DFT results

| compound | space group | system | functional | remark | result |
|---|---|---|---|---|---|
| bixbyite In2O3 | Ia-3, No. 206 | P substitutional on O (P_{O}), in its lowest form at each charge | hybrid DFT (HSE06) | not checked against measurements | lowest principal value of the elastic dipole (positive if it expands the crystal) (charge +1, Fermi level at the valence band top) 8.7 eV; middle principal value of the elastic dipole (positive if it expands the crystal) (charge +1, Fermi level at the valence band top) 15.1 eV; highest principal value of the elastic dipole (positive if it expands the crystal) (charge +1, Fermi level at the valence band top) 28.0 eV |
| β-Si3N4 | P6_3/m, No. 176 | O in an interstitial position paired with O in an interstitial position (O_{i}–O_{i}), in its lowest form at each charge | DD-r2SCAN | the supercell may bias an open shell's anisotropy; not checked against measurements | lowest principal value of the elastic dipole (positive if it expands the crystal) (charge -1, Fermi level at the valence band top) 7.8 eV; middle principal value of the elastic dipole (positive if it expands the crystal) (charge -1, Fermi level at the valence band top) 19.4 eV; highest principal value of the elastic dipole (positive if it expands the crystal) (charge -1, Fermi level at the valence band top) 30.8 eV |
| 4H-SiC | P63mc | interstitial As, in the lowest form on its migration path | hybrid DFT (HSE06) | not checked against measurements | lowest principal value of the elastic dipole (positive if it expands the crystal) (charge +3, Fermi level at the valence band top) 29.6 eV; middle principal value of the elastic dipole (positive if it expands the crystal) (charge +3, Fermi level at the valence band top) 36.5 eV; highest principal value of the elastic dipole (positive if it expands the crystal) (charge +3, Fermi level at the valence band top) 48.2 eV |
| sinoite (Si2N2O) | - | Sn in an interstitial position (Sn_{i}), in the lowest form on its migration path | DFT-PBEsol | not checked against measurements | lowest principal value of the elastic dipole (positive if it expands the crystal) (charge +2, Fermi level at the valence band top) 0.3 eV; middle principal value of the elastic dipole (positive if it expands the crystal) (charge +2, Fermi level at the valence band top) 1.7 eV; highest principal value of the elastic dipole (positive if it expands the crystal) (charge +2, Fermi level at the valence band top) 8.7 eV |
| α-quartz SiO2 | P3221 | Re on Si's site, in its lowest form at each charge | DD-r2SCAN | the supercell may bias an open shell's anisotropy; not checked against measurements | lowest principal value of the elastic dipole (positive if it expands the crystal) (charge 0) 0.0 eV; middle principal value of the elastic dipole (positive if it expands the crystal) (charge 0) 2.7 eV; highest principal value of the elastic dipole (positive if it expands the crystal) (charge 0) 7.1 eV |
| rutile SnO2 | - | Mn substitutional on Sn (Mn_{Sn}), in its lowest form at each charge | DFT (r2SCAN) | the supercell may bias an open shell's anisotropy; not checked against measurements | lowest principal value of the elastic dipole (positive if it expands the crystal) (charge 0) -14.0 eV; middle principal value of the elastic dipole (positive if it expands the crystal) (charge 0) -11.2 eV; highest principal value of the elastic dipole (positive if it expands the crystal) (charge 0) -9.6 eV |
| theta-CuAl2 | I4/mcm | In on Cu's site | DFT (r2SCAN) | not checked against measurements | lowest principal value of the elastic dipole (positive if it expands the crystal) 11.5 eV; middle principal value of the elastic dipole (positive if it expands the crystal) 11.5 eV; highest principal value of the elastic dipole (positive if it expands the crystal) 15.3 eV |
| MgO | - | B substitutional on Mg paired with a missing O atom (B_{Mg}–v_{O}), in its lowest form at each charge | DFT (r2SCAN) | not checked against measurements | lowest principal value of the elastic dipole (positive if it expands the crystal) (charge +1, Fermi level at the valence band top) 0.3 eV; middle principal value of the elastic dipole (positive if it expands the crystal) (charge +1, Fermi level at the valence band top) 2.0 eV; highest principal value of the elastic dipole (positive if it expands the crystal) (charge +1, Fermi level at the valence band top) 8.3 eV |
| monoclinic ZrO2 | - | Mg substitutional on Zr paired with H in an interstitial position (Mg_{Zr}–H_{i}), in its lowest form at each charge | hybrid DFT (HSE06) | not checked against measurements | lowest principal value of the elastic dipole (positive if it expands the crystal) (charge -1, Fermi level at the valence band top) -2.6 eV; middle principal value of the elastic dipole (positive if it expands the crystal) (charge -1, Fermi level at the valence band top) -1.9 eV; highest principal value of the elastic dipole (positive if it expands the crystal) (charge -1, Fermi level at the valence band top) 4.6 eV |
| zinc-blende Si0.5Ge0.5 | - | missing Si atom (v_{Si}), an ordered alloy, in its lowest form at each charge | DD-r2SCAN | the spin is unsure; not checked against measurements | lowest principal value of the elastic dipole (positive if it expands the crystal) (charge -1, Fermi level at the valence band top) -6.7 eV; middle principal value of the elastic dipole (positive if it expands the crystal) (charge -1, Fermi level at the valence band top) -6.7 eV; highest principal value of the elastic dipole (positive if it expands the crystal) (charge -1, Fermi level at the valence band top) -4.9 eV |
| Si | - | Ca in an interstitial position (Ca_{i}), in its lowest form at each charge | DFT (r2SCAN) | the spin is unsure | lowest principal value of the elastic dipole (positive if it expands the crystal) (charge 0) 11.1 eV; middle principal value of the elastic dipole (positive if it expands the crystal) (charge 0) 11.1 eV; highest principal value of the elastic dipole (positive if it expands the crystal) (charge 0) 12.3 eV |
| anatase TiO2 | I4_1/amd, No. 141 | Ge in an interstitial position (Ge_{i}), in the lowest form on its migration path | DFT (r2SCAN) | not checked against measurements | lowest principal value of the elastic dipole (positive if it expands the crystal) (charge +4, Fermi level at the valence band top) 17.2 eV; middle principal value of the elastic dipole (positive if it expands the crystal) (charge +4, Fermi level at the valence band top) 22.9 eV; highest principal value of the elastic dipole (positive if it expands the crystal) (charge +4, Fermi level at the valence band top) 26.3 eV |